Simulation summary

Within DFT-PBE, cubic ClTl (space group Fm-3m) (+1.5% shear deformation between [110] and [001]) is found to have a mean nearest-neighbour distance of 3.261 Å, a minimum first-shell coordination distance d_min of Cl of 3.261 Å and a longest Cl–neighbour distance in the first coordination sphere of 3.261 Å.
Within DFT-PBEsol, monoclinic Nb₂S₈TiV (space group Cm) ((001) plane strained biaxially by +2%) is found to have a longest Ti–neighbour distance in the first coordination sphere of 2.512 Å and a lattice strain Δd/d0 of the (001) planes of -1.083 %.
trigonal HfS₂Se₆Sn₃ (space group P3m1) ((0001) plane strained biaxially by +1.6%) was studied in PBE+D3(BJ) (remark: doubtful), where its mh* (harmonic average over directions) equals 0.538 mₑ.
tetragonal HfNiRuSi₂ (space group I-4m2) was studied in PET-OMat-S (machine-learned potential), where its cell volume per atom equals 14.5 Å³/atom.
cubic ordered Nb₀.₅Ta₀.₅Mo (space group Fm-3m) (at the lattice parameters of NbWMo₂) was studied in DFT (r2SCAN), where its density of states within about 0.2 eV of the Fermi energy equals 0.541 states/eV per atom and its average electron speed at the Fermi level equals 8.586 10⁵ m/s.
orthorhombic ordered In₁.₅Al₀.₅NSb (space group Pmm2) (-2.4% axial strain in the [010] direction) was studied in DFT-PBEsol, where its longest Sb–neighbour distance in the first coordination sphere equals 3.298 Å and its ⟨ε⊥⟩ equals 0.995 %.
Within DFT-PBEsol, cubic ordered HgTe₀.₂₅Se₀.₇₅ (space group P-43m) is found to have a min. optical phonon freq. at Γ (imag. as negative) of 13.39 cm-1.
monoclinic ordered W₀.₆Mo₀.₄ (space group C2/m) was studied in PET-MAD-S 1.6 (machine-learned potential), where its ΔHf equals 0.00 eV atom⁻¹.
A two-dimensional (2D) nanosheet of BiITe was studied in DFT (LDA) (remark: doubtful), where its electron affinity (EA) equals 4.08 eV.
cubic O₇Sb₂Sn₂ (space group Fd-3m) was studied in DFT (r2SCAN), where its density ρ equals 6.762 g cm⁻³, its mean nearest-neighbour distance equals 2.116 Å, its unit-cell edge length a equals 10.52 Å and its average distance from the Sb site to its 8 nearest neighbors equals 2.489 Å.
Cr2As (space group P4/nmm) was studied in PET-OMat-S (machine-learned potential), where its ΔHf equals -0.03 eV atom⁻¹.
Within PBE+U, CsMnSn3O8 (space group Pc) is found to have a unit-cell edge length a of 10.65 Å, a lattice parameter b of 3.263 Å, a lattice parameter c of 14.98 Å and a β (conventional cell) of 134.6 deg.